DFT results

We ran GGA-PBEsol on a neutral Au antisite on the Yb site (AuYb) (4-fold site) in Yb<sub>5</sub>Au<sub>3</sub> (space group I4/mcm) (32-atom cell, Yb-rich) and found that its formation energy is 1.8 eV.
When a neutral vacancy on the Mn sublattice (VMn) in MnIr<sub>3</sub>Al<sub>2</sub> (space group P4/mmm) (24-atom cell, from the pure elements) is calculated with LDA (remark: doubtful: it includes the strain energy of another functional's geometry), the formation energy is 2.2 eV.
When a neutral H interstitial defect (H<sub>i</sub>) in BaPdRhGe<sub>2</sub> (space group I-4m2) (25-atom cell, from the pure elements) is calculated with vdW-DF2 (remark: doubtful: it includes the strain energy of another functional's geometry), the formation energy is 0.7 eV.
We ran GGA-PBEsol on a neutral Cu interstitial defect (Cu<sub>i</sub>) in ordered In<sub>0.25</sub>Ga<sub>0.75</sub>As (space group Pmm2) (32-atom cell, from the pure elements) (remark: doubtful: the cell, or its vacuum, may be too small for this result) and found that its formation energy is 1.8 eV.
When a neutral Y antisite on the Pb site (YPb) in Y<sub>5</sub>NiPb<sub>3</sub> (space group P6<sub>3</sub>/mcm) (36-atom cell, from the pure elements) is calculated with HSE (remark: doubtful: it includes the strain energy of another functional's geometry), the formation energy is 2.7 eV.
When a neutral vacancy on the Pd sublattice (VPd) in ZrPdIn<sub>5</sub> (space group P4/mmm) (28-atom cell, from the pure elements) is calculated with LDA (remark: doubtful: it includes the strain energy of another functional's geometry), the formation energy is 1.6 eV.
When a neutral Sn vacancy in BaCuSn (space group P63/mmc) (24-atom cell, from the pure elements) is calculated with HSE (remark: doubtful: it includes the strain energy of another functional's geometry), the formation energy is 1.5 eV.
We ran HSE on a neutral S vacancy (next to 2 Cd and 2 Zn) in Cd2ZnS2Se (space group R3) (48-atom cell, from the pure elements) (remark: doubtful: it includes the strain energy of another functional's geometry) and found that its formation energy is 2.9 eV.